Simulation summary

Formula & Case & Method & Remark & Result \\
\hline
amorphous Fe$_{60}$Co$_{27}$Ta$_{7}$B$_{6}$ & - & r2SCAN & a learned potential made the glass; this method failed its lab check & lattice thermal conductivity at room temperature 0.83 W/(m K) \\
amorphous In16P12Te72 & - & r2SCAN+rVV10 & a learned potential made the glass & volumetric mass density 5.47 g/cc \\
amorphous Si62N32H6 at 2.383 g/cm³ & - & r2SCAN+rVV10 & a learned potential made the glass & harmonic lattice specific heat C$_{V}$ at 100 K 0.235 kJ/(kg K); harmonic lattice specific heat C$_{V}$ at 150 K 0.403 kJ/(kg K); harmonic lattice specific heat C$_{V}$ at 200 K 0.542 kJ/(kg K); harmonic lattice specific heat C$_{V}$ at 250 K 0.652 kJ/(kg K); harmonic lattice specific heat C$_{V}$ at room temperature 0.738 kJ/(kg K); harmonic lattice specific heat C$_{V}$ at 400 K 0.859 kJ/(kg K) \\
amorphous HfAl2O5 & P on Al's site, mean over sites & HSE06 & this method failed its lab check; a learned potential made the glass & effective correlation energy U_eff at q = +1 -2.04 eV; effective correlation energy U_eff at q = 0 2.60 eV \\